When W2MoGe2Si4 (space group Fmm2) (+3% shear, axes [001] and [100]) is calculated with BLYP, the calculated electronic band gap is 0.00 eV.
When Pt4ZrSTe9 (space group Cm) is calculated with LDA, the calculated electronic band gap is 0.00 eV.
We ran HSE06 on La2Fe17 (space group R-3m) (biaxially strained by +2% in the (0001) plane) and found that its calculated electronic band gap is 0.00 eV.
When Cl (space group Cmce) (uniaxially strained by +0.75% along [100]) is calculated with QSGW (remark: doubtful: the step to a band edge, which was taken from another method's bands, may not hold here), the calculated electronic band gap is 7.43 eV.
When a sheet of Ge2S3Te (-0.8% biaxial strain in its plane) is calculated with HSE06, the calculated electronic band gap is 0.00 eV.
We ran HSE06 on Sc2PSe (space group Pmmn) (at the lattice parameters of Sc2AsSe) and found that its calculated electronic band gap is 0.00 eV.
When In4Al2P3As3 (space group P3m1) (on the lattice of In4Ga2P3As3) is calculated with HSE06, the calculated electronic band gap is 1.33 eV.
When CaScSb2 (space group I4/mmm) (biaxially strained by +1.2% in the (001) plane) is calculated with HSE06, the calculated electronic band gap is 0.00 eV.